First-principles data

Crystal & Theory & Shortest bond from adsorbate Mo to surface Mo [Å] & Shortest I–Mo bond length between adsorbate and surface [Å] & Length of the longest Mo-I bond within the adsorbed species [Å] \\
\hline
MoI2 adsorbed on Mo(111) & rev-vdW-DF2 & 2.42 & 2.88 & 2.95 \\